First-principles data

formula & symmetry & case & method & remark & result \\
\hline
Ni$_{2}$Pt$_{2}$CoFe$_{3}$ & Pmmm & -1.5% uniaxial strain parallel to [100] & EAM (force field) & - & strain energy E$_{s}$ 0.487 meV per atom; uniaxial tensile stress (negative in compression) -0.856 GPa \\
Cu$_{4}$SrBa$_{3}$O$_{8}$ & Cm & (010) biaxial strain, ε$_{∥}$ = +3%, ε$_{⊥}$ = 0 & DFT-PBEsol & doubtful & strain energy E$_{s}$ 16.26 meV per atom \\
Zn$_{5}$Cd$_{3}$Se$_{4}$Te$_{4}$ & R3m & -2.25% uniaxial strain parallel to [0001] & PET-OMAD-S (machine-learned potential) & - & strain energy E$_{s}$ 3.151 meV per atom; uniaxial tensile stress (negative in compression) -1.646 GPa \\
Zn$_{7}$Pt & Fm$\bar{3}$m & (110) biaxial strain, ε$_{∥}$ = +1.5%, ε$_{⊥}$ = 0 & DFT-r2SCAN & doubtful & strain energy E$_{s}$ 4.633 meV per atom \\